Task: estimate the r2SCAN result for an O atom (bonded to 2 In and 1 Ga; 3.28 Å from the defect) at interstitial H (charge -1; as a hydroxyl; nearest metals Zn at 2.3 Å, Ga at 2.3 Å, In at 2.6 Å, Ga at 2.7 Å and Ga at 3.2 Å) in InGaZnO₄ (amorphous) (remark: such values missed their lab check; a learned potential made the glass; it may ionize in a larger cell; metals trap two of the electrons, and in HSE06 such forms are almost never as stable as charge +1; includes a lasting rearrangement of the glass).
Answer: quadrupole coupling C_Q of ¹⁷O 6.07 MHz and field-gradient asymmetry η 0.51

Q: What does r2SCAN+rVV10 give for the reaction P2(g) → P2* (adsorption of a growth species) on clean GaAs(001)-c(4×4)β (1.28 nm² cell) (remark: not checked against measurements; a bond of the slab itself opens; includes a rearrangement of the surface)?
A: The adsorption energy (negative if bound) is -0.79 eV.

Task: estimate the ωB97M-V//PBE0-D3(BJ) result for gaseous Fe(vtms)(CO)4 (vtms: vinyltrimethylsilane).
Answer: ground-state spin multiplicity 1

Task: estimate the scalar-relativistic ωB97M-V result for an isolated pair of neutral Ge and I atoms (lowest electronic state found, relative to the separate atoms) (remark: not checked against measurements).
Answer: interaction energy (1.3 Å apart) 55.06 eV, interaction energy (1.4 Å apart) 36.64 eV, interaction energy (1.5 Å apart) 23.95 eV, interaction energy (1.6 Å apart) 15.13 eV, interaction energy (1.8 Å apart) 4.767 eV and interaction energy (2 Å apart) -0.081 eV

Task: estimate the transition-state theory on r2SCAN+rVV10 result for TiI4 adsorbed on clean Ru(0001) (A = 1.01 nm², P = 10 Pa).
Answer: log10 of the equilibrium fractional coverage by the intact molecule, ignoring reactions (250 °C) 0.0

Q: What does RPBE on r2SCAN geometries give for a PKA on the O sublattice of MgO (#225) (single 42.8 eV recoil along [0.2 -0.44 1] in a 184-atom cell at 0 K, 6-fold Mg coordination, launched 26° from the vector to a bonded neighbour, initial line of flight passing 0.8 Å from the Mg atom 4.6 Å ahead) (remark: not checked against measurements)?
A: The potential energy over the perfect crystal's (at the trajectory's highest frame) is 31.62 eV.

Q: What does HSE06 ΔSCF on r2SCAN+rVV10 geometries give for a surface Hf atom (bonded to 5 O, and to 2 F of the adsorbate; 0.8 Å below the adsorbate-free surface's top heavy atom) beside reacted WF6 (split into F5W (on Hf and O) and F (on Hf)) on clean m-HfO₂(1̄11) (coverage 0.76 × 10¹⁴ cm⁻²) (remark: its lab check passed, but had no case like this; other products may be lower; less sure for a transition metal in a compound)?
A: The core-level Hf 4f7/2 binding-energy shift (relative to the substrate's own line) is 0.65 eV.

Task: estimate the PBEsol on HSE06 geometries result for the mean line of the regular O atoms inside the amorphous SiO2 in a stack of SiO2 on Si0.75Ge0.25(110) strained to Si (remark: one small model of the interface).
Answer: standard deviation over atoms of the initial-state O 1s shift 0.12 eV

Task: estimate the B2GP-PLYP-D3(BJ)//ωB97X-D3(BJ) result for the gas-phase dissociative electron attachment e⁻ + ZrCl(NMe2)2 → ZrCl(NMe2)⁻ + NMe2 (remark: not checked against measurements).
Answer: thermochemical threshold energy at 0 K 3.30 eV

Task: estimate the transition-state theory on HSE06-D3(BJ)//r2SCAN+rVV10 result for H2 adsorbed on methylated amorphous SiO2 (a model of SiOCH), with 2.8 Si-CH3 and 1.4 OH per nm², carrying the product of O-H* + Ru(C6H6)(chd) → O-Ru(C6H6)(chd·H)* (simulation cell cross-section 1.45 nm²) (remark: not checked against measurements; one patch of a glass that a learned potential made; the slab may have a lower form).
Answer: log10 of the rate constant of molecular desorption in s⁻¹ (150 °C) 12.9, log10 of the rate constant of molecular desorption in s⁻¹ (250 °C) 12.9, log10 of the rate constant of molecular desorption in s⁻¹ (350 °C) 12.9 and log10 of the rate constant of molecular desorption in s⁻¹ (450 °C) 12.9

Task: estimate the LDA result for TiO₂ anatase (pseudomorphic (101) layer, biaxial strain ε∥ = -2%, C2/m, indexed on the ideal anatase cell) (remark: the same calculation in PBEsol on the r2SCAN+rVV10 structure missed its lab check).
Answer: optical permittivity along a 6.67, optical permittivity along b 7.06 and optical permittivity along c 6.21

Task: estimate the optB88-vdW//rev-vdW-DF2 result for the reaction CH3CH* → CH3* + CH* on Si-terminated NiSi2(111) (remark: the same calculation in rev-vdW-DF2 missed its lab check).
Answer: activation barrier from the adsorbed reactant 2.05 eV

Q: What does r2SCAN give for As on Cu's site at the coherent twin boundary on (111) in Cu (Fm-3m)?
A: The Bader charge of As (on the site nearest the fault plane) is -0.38 e, the distance from As to its nearest atom (on the site nearest the fault plane) is 2.561 Å, the Bader charge of As (far from the fault) is -0.37 e, the distance from As to its nearest atom (far from the fault) is 2.56 Å and the relaxation volume (far from the fault) is 5.1 Å³.

Q: What does harmonic transition-state theory on RPBE//rev-vdW-DF2 give for cleavage of fluorine from surface-bound SiF₃CH₃, with SiF₂CH₃ and F both staying adsorbed, on tetragonal WSi₂(112) terminated by silicon (remark: the reactant is unbound in this method, so this means little)?
A: The log10 of the forward rate constant in s⁻¹ (200 °C) is -1.5, the log10 of the forward rate constant in s⁻¹ (300 °C) is 0.9 and the log10 of the forward rate constant in s⁻¹ (400 °C) is 2.5.

Q: What does HSE06 on r2SCAN geometries give for an In atom (bonded to 5 O; to 4 O without the defect; 2.88 Å from the defect) at interstitial H (charge -1; as a hydroxyl; nearest metals In at 2.6 Å, Zn at 2.6 Å, In at 2.6 Å, Zn at 2.7 Å and In at 2.9 Å) in amorphous In-Zn mixed oxide with a molar In-to-Zn ratio of 1:1 (remark: such values missed their lab check, which had only other elements; a learned potential made the glass; it may ionize in a larger cell; metals trap two of the electrons, and in HSE06 such forms are almost never as stable as charge +1)?
A: The quadrupole coupling C_Q of ¹¹⁵In is 285 MHz.

Task: estimate the PBEsol + Landauer transport result for P on Ti sites of the (131) twin boundary in the C54 polymorph of TiSi₂ (2.74 solute atoms per square nanometre, a-axis shortest, c-axis longest) (remark: the same calculation in r2SCAN missed its lab check on pure metals' clean boundaries; may not be converged).
Answer: specific resistance added to the clean boundary's -0.16 fΩ m², specific resistance 1.76 fΩ m², mean electron reflection probability 52.3 % and Landauer conductance per area 0.2968 ×10¹⁵ S/m²

Q: What does r2SCAN with semicore states give for a Ga atom (bonded to 5 O at 1.91 to 2.07 Å) in amorphous indium gallium zinc oxide with an atomic ratio of In:Ga:Zn = 2:1:1 (non-defective cell, melt-quench realization 1) (remark: such values missed their lab check; a learned potential made the glass)?
A: The quadrupole coupling C_Q of ⁷¹Ga is 14.9 MHz.

Q: What does ωB97M-V//r2SCAN+rVV10 give for the reaction Al(OCH3)* + CH3OH(g) → Al(OCH3)2* + H* (on O) at a top Al atom (originally bonded to 3 O) on α-Al₂O₃ (0001), clean surface (1.37 nm^2 surface supercell) (remark: not checked against measurements)?
A: The reaction energy of the ligand's uptake is -2.47 eV.

Q: What does r2SCAN+rVV10//rev-vdW-DF2 give for the reaction Sc(CH3)Br2* → ScBr2* + CH3* on Al/Sc-terminated Al3Sc(111) (remark: this method puts whole depositions too far uphill)?
A: The reaction energy (each species adsorbed separately) is 0.10 eV.

Q: What does ωB97M-V//ωB97X-D3(BJ) give for the gas-phase dissociative electron attachment e⁻ + GaMeF2 → GaF2 + CH3⁻ (remark: not checked against measurements)?
A: The thermochemical threshold energy at 0 K is 3.26 eV.

Q: What does harmonic transition-state theory on rev-vdW-DF2 give for the elementary step SiF₂I* → SiFI* + F* at the Co/Si-terminated (100) surface of CoSi (remark: this method missed its lab check on barriers; no saddle was found on the path)?
A: The log10 of the forward rate constant in s⁻¹ (200 °C) is 7.1, the log10 of the forward rate constant in s⁻¹ (300 °C) is 8.2, the log10 of the forward rate constant in s⁻¹ (400 °C) is 9.1 and the log10 of the backward rate constant in s⁻¹ (300 °C, per site at unit coverages) is 12.5.

Task: estimate the HSE06 result for the Au_Si defect in beta-SiC (Δμi = 0 for all elements, relative to the elemental phases) (remark: not checked against measurements).
Answer: formation energy with Fermi level at valence band top (charge -2) 10.61 eV

Task: estimate the r2SCAN on HSE06 geometries result for the V_C–V_C pair in cubic diamond (C) (charge +1, spin 1/2, about Cs symmetry, nucleus: C with 3 C at 1.49 to 1.50 Å, 3.07 Å from the atom with the most spin, mean of 2 alike) (remark: may be spin-contaminated).
Answer: net spin on the atom (in its Voronoi cell) 0.361 electrons

Task: estimate the HSE06 result for Ca and V co-doped wurtzite AlN (16.7% and 8.33% of cation sites, respectively) (fully relaxed Al₃₆Ca₈V₄N₄₈ supercell, one special quasi-random structure) (remark: not checked against measurements).
Answer: lattice constant a 3.219 Å and lattice constant c 5.098 Å